{"compound": "lone tantalum (Ta) atom on free-standing pristine monolayer 1H-MoS2, lattice stretched 2% in both in-plane directions", "method": "HSE06+rVV10 on r2SCAN+rVV10 geometries", "remark": "the same calculation in r2SCAN+rVV10 missed its lab check; a lower state that displaces an atom of the sheet isn't counted", "binding energy at the most stable site, relative to the free atom (positive = bound) [eV]": 4.76}
{"compound": "pristine C54 TiSi2(001)", "system": "C atom (in C3CoO3; bonded to O and Co, and to Ti of the surface; one of 2 alike) of reacted Co(CO)3(NO) (split into C3CoO3 (on Si and Ti), N (on Si and Ti) and O (on Si and Ti)), surface concentration Γ = 0.64 nm⁻²", "method": "r2SCAN+rVV10", "remark": "the thin slab distorts; the surface is metastable, as it has a lower form; other products may be lower", "carbon–oxygen bond length [Å]": 1.15, "carbon–cobalt bond length [Å]": 1.75, "r(C_ads–Ti_surf) [Å]": 2.74, "z − z(top heavy atom of the adsorbate-free surface) [Å]": 2.6}
{"compound": "the reaction CH3C(CH2)NCCH3* → CH3CNC(CH2)CH2* + H* on Al/Cu-terminated θ-CuAl2(101)", "method": "harmonic transition-state theory on r2SCAN+rVV10//rev-vdW-DF2", "remark": "the same calculation in rev-vdW-DF2 missed its lab check on barriers", "log10(k_f/s⁻¹) at 200 °C": 4.0, "log10(k_f/s⁻¹) at 300 °C": 5.6, "log10(k_f/s⁻¹) at 400 °C": 6.8, "log10 of the reverse reaction rate per site in s⁻¹ at unit coverages and 300 °C": 4.4}
{"compound": "N2O* → NO* + N* on Mo(110) precovered with 10.7 CO/nm²", "system": "1.12 nm² of surface per periodic cell", "method": "rev-vdW-DF2", "remark": "this method missed its lab check on clean surfaces' barriers; an adsorbed state may be short-lived; the barrier may be too high, as the path starts above the reactants' lowest state", "reaction barrier measured from the adsorbed reactant [eV]": 0.60}
{"compound": "amorphous Ga-Zn mixed oxide with a molar Ga-to-Zn ratio of 5:1", "system": "O atom (neighbours Ga at 1.89 Å (which has 4 O), Ga at 1.93 Å (4 O), Ga at 1.94 Å (4 O); 2.22 Å from the defect) at an O vacancy (charge +2; the missing O was bonded to 3 Ga; nearest metals Ga at 2.2 Å, Ga at 2.3 Å, Ga at 2.4 Å, Ga at 2.9 Å and Ga at 3.3 Å), broadening = 1 eV, energy calibrated to expt. ZnO peak", "method": "LAK with a full core hole on r2SCAN geometries", "remark": "such values missed their lab check; a learned potential made the glass", "leading-edge position of the O K-edge XAS at σ_abs = 0.25 Mb [eV]": 532.86, "absorption-weighted mean photon energy ⟨E⟩ at the O K edge from 528 to 548 eV [eV]": 538.30, "E_peak (O K-edge XAS, peak 1 of 2) [eV]": 534.3, "O K-edge NEXAFS peak energy (2nd peak out of 2) [eV]": 544.1}
{"compound": "hydroxylated monoclinic ZrO2(001), with 7.5 bridging OH per nm²", "system": "band of the bend of OH bonded to two Zr (the highest in wavenumber of 4 such; 3 modes per cell) at the reacting site before the step O-H* + SiMe3(NMe2) → O-SiMe3* + HNMe2, 1.1 nm² cell", "method": "PBEsol", "remark": "such values missed their lab check in r2SCAN+rVV10", "harmonic vibrational frequency (intensity-weighted average) [1/cm]": 1041}
{"compound": "diamond cubic Si", "system": "Fe_Si, growth conditions chosen to minimise the dopant's formation energy, chemical potentials of -0.84 eV (Fe) and 0 eV (Si) referenced to the elements", "method": "r2SCAN with HSE06 band edges", "remark": "a lower state may be missing; not checked against measurements", "charge-state +1 formation energy (E_F at the VB maximum) [eV]": 3.13}
{"compound": "gaseous Rh(EtCp)(CO)", "system": "name: carbonyl(ethylcyclopentadienyl)rhodium", "method": "binary-encounter-Bethe (BEB) theory on G0W0 levels//ωB97X-D3(BJ)", "remark": "not checked against measurements; a ground state's spin is unsure", "total electron ionization cross section at 8 eV [Å²]": 0.345, "total electron ionization cross section at 10 eV [Å²]": 1.43, "total electron ionization cross section at 12 eV [Å²]": 2.97, "total electron ionization cross section at 15 eV [Å²]": 5.88, "total electron ionization cross section at 20 eV [Å²]": 11.7, "total electron ionization cross section at 30 eV [Å²]": 20.1}
{"compound": "short-circuited IrO2(101)/P4mm-PbZr0.5Ti0.5O3(001)/IrO2(101) heterostructure with O-terminated IrO2 at both interfaces", "system": "11 cation planes thick, ending in PbO, ordered alloy, rutile IrO2 strained to fit the film, single domain", "method": "RPBE on r2SCAN+rVV10 geometries", "remark": "the same calculation in r2SCAN+rVV10 missed its lab check; the electrode is strained by up to 5.9%; an interface reacted; includes any change in the interface's bonding", "change in electron Schottky barrier height on polarization reversal (P away from minus toward the electrode) [eV]": 0.44}
{"compound": "aqueous Sn–N bond cleavage by HF and H3O⁺ in the Sn(OH)3-NHSn(OH)3 cluster model of an oxidized tin nitride surface", "system": "with 3 extra waters treated explicitly, 1 mol L⁻¹ preassembled etchant, metal first coordinates the incoming group", "method": "r2SCAN-D4/SMD//B3LYP-D4", "remark": "this method missed its lab check; the metal has fewer neighbors than in many solids, so may react far more easily than its film; the metal may hold too few waters; ωB97M-V's barriers on metals are below measured ones; forms with a further bridge, which can be much lower, were left out", "log10 of the Eyring rate constant per bond (s⁻¹) at 25 °C and 1 M preassociated etchant": -1.1}
{"compound": "amorphous In2O3", "system": "O atom (bonded to 3 In; 3.17 Å from the defect) at an O vacancy holding two H (charge 0; as two H on metals; the missing O was bonded to 4 In; nearest metals In at 2.1 Å, In at 2.2 Å, In at 2.4 Å, In at 2.9 Å and In at 3.9 Å)", "method": "r2SCAN", "remark": "such values missed their lab check; a learned potential made the glass", "C_Q(¹⁷O) [MHz]": 5.66, "η (EFG)": 0.45}
{"compound": "first transition state in the aqueous cleavage of the Si-O bond of Si(CH3)2(OH)-OSi(OH)3 (a cluster model of a low-k organosilicate) by HF2⁻ with NH4⁺", "system": "3 further explicit waters, etchant at 1 mol/L, its parts already together, associative path; at this point: Si-F forms", "method": "ωB97M-V/SMD//B3LYP-D4", "Wiberg bond index of the Si–O bond to the leaving group": 0.72, "intrinsic atomic orbital (IAO) charge on the Si center [e]": 1.69, "leaving O atom charge (IAO) [e]": -1.00, "WBI of the forming Si–F bond": 0.19}
{"compound": "MgO", "space_group": "Fm-3m", "system": "Na on Mg's site next to Ti on Mg's site, charge 0, spin 1/2, about Cs symmetry, nucleus: O with 1 Ti at 2.10 Å and 5 Mg at 2.12 to 2.13 Å, 2.1 Å from the atom with the most spin, mean of 2 alike", "method": "r2SCAN on HSE06 geometries", "remark": "in a test radical the isotropic part was over 25% off the all-electron value", "a_iso(¹⁷O) [MHz]": -2.64, "uniaxial hyperfine constant b of the oxygen-17 nucleus (A∥ = a + 2b) [MHz]": -3.98}
{"compound": "bare (10-10) surface of GaN", "system": "ordered monolayer of the sulfonic acid C18H38O3S (R-SO3H → RSO3* + H*, R = octadecyl, H* on a surface anion)", "method": "optB88-vdW on rev-vdW-DF2 geometries", "remark": "not checked against measurements; a small difference, which magnifies errors", "reaction energy per additional molecule as coverage goes from 2.43 to 3.04 nm⁻² (negative if favourable) [eV]": -6.1, "reaction energy per additional molecule as coverage goes from 3.04 to 4.06 nm⁻² (negative if favourable) [eV]": -5.1}
{"compound": "As dangling bond (backed by two Ga and one Al) with O in place of the As near the interface of Al2O3 on As-terminated GaAs(001)", "system": "site in GaAs, distance to interface 2 = 1.0 Å, lower (001) face with As termination, next to Al2O3", "method": "HSE06", "remark": "one site in one model; not checked against measurements", "passivation reaction energy (negative if exothermic) exchanging atoms with O2 molecules and grey As (Fermi level at mid-gap of GaAs) [eV]": -1.58}
{"compound": "SiO2(101) (α-cristobalite, 4.9 single silanols/nm²)", "system": "loss peak (mostly the O-H stretch of hydrogen-bonded OH bonded to Si) in the infrared difference spectrum (after less before, reacting groups only, field normal to the surface, 20 cm-1 line width) of the step O-MoOCl3* + NH3 → O-MoOCl2(NH2)* + HCl (earlier: MoOCl4 binds at O-H and loses Cl as HCl), cell covering 1.6 square nanometres", "method": "r2SCAN+rVV10", "remark": "not checked against measurements; the product may have lower forms", "per-cell reduction in infrared intensity I_IR, from peak height as a single-line equivalent [km/mol]": 45}
{"compound": "reaction Al(acac)I* → Al(acac)* + I* on Al-terminated Ni2Al3(10-11)", "system": "acac: acetylacetonate", "method": "harmonic transition-state theory on rev-vdW-DF2", "remark": "this method missed its lab check on barriers; the saddle is mainly another motion than the bond's breaking", "log10(k_f/s⁻¹) at 200 °C": 7.9, "log10(k_f/s⁻¹) at 300 °C": 8.8, "log10(k_f/s⁻¹) at 400 °C": 9.4, "log10 of the reverse reaction rate per site in s⁻¹ at unit coverages and 300 °C": 8.2}
{"compound": "dangling-bond center As2O≡In• near the interface between HfO2 and an In-terminated InAs(001) substrate", "system": "0.3 Å into the InAs from interface 1, the upper cation-terminated (001) face of InAs against HfO2, total charge 0, reaction: among the atoms of In• + HF, a step that breaks As-In and F-H and forms As-H", "method": "LC-ωPBE", "remark": "one path at one site in one model; the start was held apart, and is no minimum; the path dips below its start; not checked against measurements", "initial-state energy, E_IS, with the lone neutral dangling bond and HF in the gas phase as the energy zero [eV]": -0.04}
{"compound": "Si2N2O", "space_group": "Cmc21", "system": "(Al_Si + Al_Si) complex, charge +1, spin 3/2, about C1 symmetry, nucleus: Al with 1 O at 1.68 Å and 3 N at 1.80 to 1.90 Å, part of the defect, 1.86 Å from the atom with the most spin", "method": "PBEsol on HSE06 geometries", "remark": "not a gapped ground state in this method", "N↑ − N↓ in the atom's Voronoi cell [electrons]": 0.002}
{"compound": "monoclinic HfO2(010) sandwiched between Mo(110) electrodes with 5.6 additional O atoms/nm²", "system": "O atom (bonded to 1 Ti at 1.92 Å, 1 Mo at 2.01 Å and 1 Hf at 2.05 Å; bonded to the added Ti; 1.9 Å into the monoclinic HfO2(010) from the electrode's outer plane) at Ti on Hf's site (3.2 Å into the monoclinic HfO2(010) from the electrode's outer plane) in a stack", "method": "LAK ΔSCF on r2SCAN geometries", "remark": "atoms' shifts narrowly missed their lab check; one small model of the interface; the shift's zero is unsure by a few tenths of an eV", "oxygen 1s core-electron binding energy relative to its average between 3 and 5.5 Å from the metal in defect-free monoclinic HfO2(010) [eV]": -1.08}
{"compound": "transition state in the aqueous oxidation of the Si-H bond of Si(SiH3)3-H (a cluster model of silicon) by H2O2", "system": "no further explicit waters, etchant at 1 mol/L, one-step oxidation; at this point: Si-O forms, H-O forms, Si-H breaks, O-O breaks and H transfer", "method": "ωB97M-V/SMD//B3LYP-D4", "remark": "a closed shell was kept, though an open one is lower; probably too high, as this functional overestimates saddles with a long O-O bond", "Wiberg bond index of the Si–H bond to the leaving group": 0.51, "intrinsic atomic orbital (IAO) charge on the Si center [e]": 0.03, "leaving H atom charge (IAO) [e]": 0.08, "WBI of the forming Si–O bond": 0.13}
{"compound": "reaction Rh(C2H4)2(Cp)* + O* → Rh(C2H4)2* + cyclo[CH(O)CHCHCHCH]* on Rh(111) precovered with 5.1 O per nm²", "system": "1.57 nm² of surface per periodic cell", "method": "harmonic transition-state theory on optB88-vdW//rev-vdW-DF2", "remark": "the same calculation in rev-vdW-DF2 missed its lab check on clean surfaces' barriers; only an estimate, as no saddle converged; may be too fast, as any rise to the separated fragments isn't counted", "log10 of the forward rate constant in s⁻¹ at 200 °C, per site at unit coverages": -1.8, "log10 of the forward rate constant in s⁻¹ at 300 °C, per site at unit coverages": 0.8, "log10 of the forward rate constant in s⁻¹ at 400 °C, per site at unit coverages": 2.7}
{"compound": "ordered Hf0.5Zr0.5O2", "space_group": "Pc", "system": "N_O, at an O site coordinated by 2 Hf and 2 Zr (mean distance 2.19 Å), magnetic moment 1 μB in charge state 0 and 0 μB in charge state -1, metastable configuration in charge state 0", "method": "r2SCAN", "remark": "one charge is never the lowest (negative U); such energies were too low in their lab check", "vertical photoluminescence energy for electron capture at charge 0 [eV]": 2.45}
{"compound": "Pd2Si", "space_group": "P-62m", "system": "potassium diffusing by the vacancy mechanism, replacing palladium, with a palladium-site vacancy as its partner", "method": "optB86b-vdW on r2SCAN geometries", "remark": "the same calculation in r2SCAN missed its lab check", "extrinsic diffusion activation energy (fixed vacancy concentration) [eV]": 0.75}